DFT results

Crystal & Symmetry & System & Theory & Result \\
\hline
CsK$_{2}$Sc$_{9}$Te$_{12}$ & #12 & - & r²SCAN+rVV10 & bulk modulus 45 GPa \\
LaPdGe$_{2}$ & #63 & - & r2SCAN & density 7.66 g/cm³; energy above competing phases -5 meV/atom; cohesive energy 4.83 eV/atom; states at Fermi level 0.34 per eV per atom \\
LiMoSe$_{2}$ & #2 & neutral Se-site vacancy, Se-rich limit & r²SCAN+rVV10 & defect formation energy 3.2 eV \\
Pt4Si7 & Pnma & - & r2SCAN & density 9.09 g/cm³; energy above competing phases 61 meV/atom; cohesive energy 5.48 eV/atom; states at Fermi level 0.29 per eV per atom \\
ordered K$_{0.5}$Na$_{0.5}$SbF$_{5}$ & #1 & - & r²SCAN+rVV10 & shear modulus 9 GPa; Young's modulus 23 GPa \\
Cu$_{2}$NiSi & #64 & (110) surface, non-spin-polarized & r2SCAN & work function 4.8 eV \\
LiNiCuZnSb$_{2}$ & #24 & - & r2SCAN & density 6.92 g/cm³; energy above competing phases 43 meV/atom; cohesive energy 3.05 eV/atom; states at Fermi level 0.39 per eV per atom \\
Na$_{3}$Sc$_{8}$Zr$_{3}$S$_{16}$ & #194 & - & r2SCAN & density 3.36 g/cm³; energy above competing phases 70 meV/atom; cohesive energy 5.32 eV/atom; states at Fermi level 0.31 per eV per atom \\
LaAlN$_{2}$ & #14 & - & the study of doping limits (r²SCAN, against HSE06's band edges) & p-type doping limit above the valence-band top 0.72 eV; n-type doping limit below the conduction-band bottom 0.24 eV; higher doping limit 0.72 eV \\
Sc$_{2}$Fe$_{3}$Co & #194 & (10$\bar{1}$1) surface & r2SCAN & work function 3.3 eV \\
TiGeO$_{4}$ & #51 & - & r²SCAN+U & bulk modulus 199 GPa \\
Ti$_{2}$MoAu$_{2}$ & #139 & - & r2SCAN & bulk modulus 172 GPa \\